formula; case; theory; remark; result
Cu_Mo in MoSi₂(101̄1) (hexagonal, Si termination, site depth 4.6 Å); -; r²SCAN+rVV10 on rescaled rev-vdW-DF2 geometries; the same calculation in rev-vdW-DF2 missed its lab check on pure metals; Cu-for-Mo substitution energy vs. solid copper and molybdenum 2.99 eV
one germanium atom incorporated on the silicon sublattice in the outermost plane of the silicon-terminated (101̄2) face of TaSi₂; -; rev-vdW-DF2; this method missed its lab check on pure metals; "Ge-for-Si substitution energy vs. solid germanium and silicon -0.17 eV; energy of the impurity at this site relative to the same kind of site 4.2 Å deep (negative means more stable here) -0.63 eV"
single molybdenum atom substituted into the aluminum lattice 2.4 Å beneath the (111) face; -; BEEF-vdW on rescaled rev-vdW-DF2 geometries; the same calculation in rev-vdW-DF2 missed its lab check on pure metals; "Mo-for-Al substitution energy vs. solid molybdenum and aluminum -0.58 eV; energy of the impurity at this site relative to the same kind of site 4.7 Å deep (negative means more stable here) 0.38 eV"
RuAl(100) slab with one Ti atom substituted at the Ru site 4.3 Å below its Al-terminated surface; -; RPBE on rescaled rev-vdW-DF2 geometries; the same calculation in rev-vdW-DF2 missed its lab check on pure metals; Ti-for-Ru substitution energy vs. solid titanium and ruthenium -0.09 eV
Mg_Ti in a-TiSi; averaged over sites; RPBE on r²SCAN geometries; "not checked against measurements; a learned potential made the glass"; site-substitution energy against elemental bulk Mg and Ti 1.24 eV
substitutional C atom in the top layer of Rh(100); C does not stay on-site when relaxed; BEEF-vdW on rescaled rev-vdW-DF2 geometries; the same calculation in rev-vdW-DF2 missed its lab check on pure metals; "substitutional incorporation energy (C supplied by gaseous CH₄ minus 2 H₂, displaced Rh going to crystalline Rh) 1.71 eV; energy of the impurity at this site relative to the same kind of site 3.7 Å deep (negative means more stable here) -1.85 eV"
Cl in place of one Ir atom 2.3 Å below the Al/Ir-terminated IrAl(110) surface; Cl relaxes off the site; r²SCAN+rVV10 on rescaled rev-vdW-DF2 geometries; "the same calculation in rev-vdW-DF2 missed its lab check on pure metals; metastable, as the impurity lies over 1 eV lower away from the site"; "Cl-for-Ir substitutional energy with μ(Cl) = E(HCl, gas) − ½E(H₂, gas) and μ(Ir) = E(solid Ir) per atom 4.70 eV; energy of the impurity at this site relative to the same kind of site 4.4 Å deep (negative means more stable here) -1.18 eV"
Pt in place of one Al atom 2.1 Å below the Al/Ni-terminated NiAl(110) surface; -; RPBE on rescaled rev-vdW-DF2 geometries; the same calculation in rev-vdW-DF2 missed its lab check on pure metals; "Pt-for-Al substitution energy vs. solid platinum and aluminum 0.70 eV; energy of the impurity at this site relative to the same kind of site 4.2 Å deep (negative means more stable here) 0.12 eV"
Pt in place of one Si atom in the top plane of the Si-terminated MnP-type RhSi(011) surface; unit cell with b < a < c; r²SCAN+rVV10 on rescaled rev-vdW-DF2 geometries; the same calculation in rev-vdW-DF2 missed its lab check on pure metals; "Pt-for-Si substitution energy vs. solid platinum and silicon 2.12 eV; energy of the impurity at this site relative to the same kind of site 4.2 Å deep (negative means more stable here) -1.09 eV"
Si-terminated (112) slab of tetragonal WSi₂ with Ta substituted at one Si site 0.5 Å below the surface; -; RPBE on rescaled rev-vdW-DF2 geometries; the same calculation in rev-vdW-DF2 missed its lab check on pure metals; "Ta-for-Si substitution energy vs. solid tantalum and silicon 1.16 eV; energy of the impurity at this site relative to the same kind of site 4.4 Å deep (negative means more stable here) -0.36 eV"
Ru_Ni in a-Ni₆₀Nb₄₀; averaged over sites; RPBE on r²SCAN geometries; "not checked against measurements; a learned potential made the glass; only 2 sites gave a value"; site-substitution energy against elemental bulk Ru and Ni 0.17 eV
Ru in place of one Ir atom 4.6 Å below the stepped Ir(211) surface; -; rev-vdW-DF2; this method missed its lab check on pure metals; Ru-for-Ir substitution energy vs. solid ruthenium and iridium -0.17 eV